Computed values

monoclinic HfZn$_{2}$F$_{8}$ (C2/m, #12) was studied in r²SCAN + SOC, where its valence spin splitting equals 0.00 meV, its valence spin splitting coefficient α equals 0.00 eV Å, its conduction spin splitting equals 0.00 meV and its conduction spin splitting coefficient α equals 0.00 eV Å.
Within r²SCAN + SOC, orthorhombic AgCs$_{3}$O$_{2}$ (Pnnm, #58) is found to have a valence spin splitting of 0.00 meV, a valence spin splitting coefficient α of 0.00 eV Å, a conduction spin splitting of 0.00 meV and a conduction spin splitting coefficient α of 0.00 eV Å.
Within r²SCAN + SOC, BaSb2Se4 (P21/c) is found to have a valence spin splitting of 0.00 meV, a valence spin splitting coefficient α of 0.00 eV Å, a conduction spin splitting of 0.00 meV and a conduction spin splitting coefficient α of 0.00 eV Å.
Within r²SCAN + SOC, trigonal Zn$_{2}$BaF$_{6}$ (P$\bar{3}$1m, #162) is found to have a valence spin splitting of 0.00 meV, a valence spin splitting coefficient α of 0.00 eV Å, a conduction spin splitting of 0.00 meV and a conduction spin splitting coefficient α of 0.00 eV Å.
Within r²SCAN + SOC, triclinic C$_{12}$H$_{8}$N$_{2}$NaO$_{8}$P (P$\bar{1}$, #2) is found to have a valence spin splitting of 0.00 meV, a valence spin splitting coefficient α of 0.00 eV Å, a conduction spin splitting of 0.00 meV and a conduction spin splitting coefficient α of 0.00 eV Å.
Within r²SCAN + SOC, rhombohedral scandium(III) hydroxide (R$\bar{3}$, #148) is found to have a valence spin splitting of 0.00 meV, a valence spin splitting coefficient α of 0.00 eV Å, a conduction spin splitting of 0.00 meV and a conduction spin splitting coefficient α of 0.00 eV Å.
Within r²SCAN + SOC, trigonal BiScP$_{2}$O$_{8}$ (P$\bar{3}$m1, #164) is found to have a valence spin splitting of 0.00 meV, a valence spin splitting coefficient α of 0.00 eV Å, a conduction spin splitting of 0.00 meV and a conduction spin splitting coefficient α of 0.00 eV Å.
Within r²SCAN + SOC, Na2ZrSiO5 (P21/c) is found to have a valence spin splitting of 0.00 meV, a valence spin splitting coefficient α of 0.00 eV Å, a conduction spin splitting of 0.00 meV and a conduction spin splitting coefficient α of 0.00 eV Å.
Within r²SCAN + SOC, monoclinic ZrSrGe$_{2}$O$_{7}$ (C2, #5) is found to have a valence spin splitting of 0.00 meV and a conduction spin splitting of 0.00 meV.
Within r²SCAN + SOC, orthorhombic RbCs$_{2}$F$_{3}$ (Immm, #71) is found to have a valence spin splitting of 0.00 meV, a valence spin splitting coefficient α of 0.00 eV Å, a conduction spin splitting of 0.00 meV and a conduction spin splitting coefficient α of 0.00 eV Å.
Within r²SCAN + SOC, rhombohedral Al$_{2}$LiRbCl$_{8}$ (R$\bar{3}$, #148) is found to have a valence spin splitting of 0.00 meV, a valence spin splitting coefficient α of 0.00 eV Å, a conduction spin splitting of 0.00 meV and a conduction spin splitting coefficient α of 0.00 eV Å.
tetragonal Ca$_{2}$Ba$_{2}$OSe$_{2}$F$_{2}$ (I4/mmm, #139) was studied in r²SCAN + SOC, where its valence spin splitting equals 0.00 meV, its valence spin splitting coefficient α equals 0.00 eV Å, its conduction spin splitting equals 0.00 meV and its conduction spin splitting coefficient α equals 0.00 eV Å.
AgScS2 (P3m1) was studied in r²SCAN + SOC, where its valence spin splitting equals 0.00 meV, its valence spin splitting coefficient α equals 0.11 eV Å and its conduction spin splitting equals 0.00 meV.
Within r²SCAN + SOC, Na2Si3P3 (C2/m) is found to have a valence spin splitting of 0.00 meV, a valence spin splitting coefficient α of 0.00 eV Å, a conduction spin splitting of 0.00 meV and a conduction spin splitting coefficient α of 0.00 eV Å.
orthorhombic RhPtAgO$_{4}$ (Imma, #74) was studied in r²SCAN + SOC, where its valence spin splitting equals 0.00 meV, its valence spin splitting coefficient α equals 0.00 eV Å, its conduction spin splitting equals 0.00 meV and its conduction spin splitting coefficient α equals 0.00 eV Å.
trigonal lanthanum oxyselenide (P$\bar{3}$m1, #164) was studied in r²SCAN + SOC, where its valence spin splitting equals 0.00 meV, its valence spin splitting coefficient α equals 0.00 eV Å, its conduction spin splitting equals 0.00 meV and its conduction spin splitting coefficient α equals 0.00 eV Å.
Li2PbSnSeS3 (Cm) was studied in r²SCAN + SOC, where its valence spin splitting equals 17 meV, its valence spin splitting coefficient α equals 0.08 eV Å and its conduction spin splitting equals 1100 meV.
Within r²SCAN + SOC, monoclinic WCa$_{2}$Na$_{2}$O$_{6}$ (C2/m, #12) is found to have a valence spin splitting of 0.00 meV, a valence spin splitting coefficient α of 0.00 eV Å, a conduction spin splitting of 0.00 meV and a conduction spin splitting coefficient α of 0.00 eV Å.
orthorhombic AgCs$_{2}$I$_{3}$ (Pnma, #62) was studied in r²SCAN + SOC, where its valence spin splitting equals 0.00 meV, its valence spin splitting coefficient α equals 0.00 eV Å, its conduction spin splitting equals 0.00 meV and its conduction spin splitting coefficient α equals 0.00 eV Å.
monoclinic SnP$_{7}$ (P2$_{1}$/c, #14) was studied in r²SCAN + SOC, where its valence spin splitting equals 0.00 meV, its valence spin splitting coefficient α equals 0.00 eV Å, its conduction spin splitting equals 0.00 meV and its conduction spin splitting coefficient α equals 0.00 eV Å.
C2H6N4NaO4P (C2/c) was studied in r²SCAN + SOC, where its valence spin splitting equals 0.00 meV, its valence spin splitting coefficient α equals 0.00 eV Å, its conduction spin splitting equals 0.00 meV and its conduction spin splitting coefficient α equals 0.00 eV Å.
Within r²SCAN + SOC, orthorhombic CsMoO$_{6}$P (Fddd, #70) is found to have a valence spin splitting of 0.00 meV, a valence spin splitting coefficient α of 0.00 eV Å, a conduction spin splitting of 0.00 meV and a conduction spin splitting coefficient α of 0.00 eV Å.
RbYTe2 (P63/mmc) was studied in r²SCAN + SOC, where its valence spin splitting equals 0.00 meV, its valence spin splitting coefficient α equals 0.00 eV Å, its conduction spin splitting equals 0.00 meV and its conduction spin splitting coefficient α equals 0.00 eV Å.
Within r²SCAN + SOC, monoclinic SrCaO$_{4}$ (C2/m, #12) is found to have a valence spin splitting of 0.00 meV, a valence spin splitting coefficient α of 0.00 eV Å, a conduction spin splitting of 0.00 meV and a conduction spin splitting coefficient α of 0.00 eV Å.